First-principles data

r²SCAN+rVV10 run on HfPbBa₂O₆ (P4/mmm) finished: calculated band gap Eg = 1.87 eV
PBE run on AlNiCo (I4mm), ε = +3% along [110], all other strain components zero finished: mean nearest-neighbour distance = 2.465 Å, distance from aluminum to the closest atom in its first coordination shell = 2.463 Å, longest Al bond length in the first coordination shell = 2.517 Å
MACE-MPA-0 (machine-learned potential) run on Zn₅MgO₆ (R3), under biaxial strain of +2% in the (0001) plane, other dimensions fixed finished: strain energy = 8.637 meV atom⁻¹, average of the two in-plane principal stresses (tension taken as positive) = 5.289 GPa
GW (G0W0@PBEsol) run on AlGa₄InP₆ (R3) finished: calculated minimum vertical band gap = 2.058 eV
SevenNet-l3i5+D3(BJ) (machine-learned potential) run on ZnHgS₂ (P3m1) (remark: without LO-TO splitting) finished: ω_max(Γ) = 329 cm-1
r2SCAN run on Cr2ZrCN2 (I4mm), -1.2% biaxial strain in the (001) plane finished: calculated band gap Eg = 0.00 eV
LDA run on Sr₂H₂ClBr (P4mm), uniaxial strain ∥ [100]: -0.8% finished: calculated minimum vertical band gap = 3.675 eV
MACE-MPA-0 (machine-learned potential) run on Al₄PAs₃ (R3m) finished: enthalpy of formation = -0.51 eV atom⁻¹
CHGNet 0.3.0+D3(BJ) (machine-learned potential) run on beta-tin(IV) nitride, uniaxial strain ∥ [0001]: -3% finished: strain energy = 4.146 meV atom⁻¹, uniaxial stress σ (positive in tension) = -2.689 GPa
r2SCAN run on H₂FeO₂, 2D form finished: electron affinity = 1.07 eV
PBE run on AlPt₂Mn (Fm-3m) finished: magnetic moment = 1.05 μB/atom
vdW-DF-C09 run on potassium nickel trifluoride (I4/mcm) (remark: not the ground state) finished: cell volume per atom = 12.7 A^3/atom
PBE+D3(BJ) run on TiHfS₄ (P2/m), keeping the HfZrS₄ lattice finished: calculated minimum vertical band gap = 0.412 eV
PBEsol run on Ni₂Co₃Fe₃ (Pmmm) finished: magnetic moment = 1.67 μB/atom
HSE06@PBE run on Mg₃PAs (Cmme), (100) plane strained biaxially by -2% finished: calculated minimum vertical band gap = 1.491 eV
MS2 run on Cd2OTe (P3m1), at 2 GPa finished: DOS near EF (about ±0.2 eV) = 0.244 states/eV per atom
LDA run on LaPt₂GeSn (Pmm2) (remark: doubtful: it includes the strain energy of another functional's geometry) finished: enthalpy of formation = -0.92 eV atom⁻¹
PBE run on WNbS₄, 2D form, biaxial strain ε∥ = +2.4% finished: vacuum work function = 5.98 eV
SevenNet-l3i5 (machine-learned potential) run on ScNbO4 (I-4m2) finished: enthalpy of formation = -2.98 eV atom⁻¹
HSE06@PBE run on RbGaO2 (Fd-3m), at 5 GPa finished: calculated minimum vertical band gap = 4.613 eV
LDA run on In₂SnS₂Te₂ (I-4m2), keeping the SnBi₂S₂Te₂ lattice finished: DOS near EF (about ±0.2 eV) = 0.383 states/eV per atom
WC run on Zr₂SrBa₃O₈ (Amm2) (remark: doubtful) finished: electron effective mass = 0.53 m0
LDA (VWN) run on WMo3Se8 (Pmm2) finished: calculated minimum vertical band gap = 1.155 eV
PBE run on SiSn (P6₃mc), (0001) plane strained biaxially by -0.5% (remark: doubtful) finished: average of the two in-plane principal stresses (tension taken as positive) = -0.549 GPa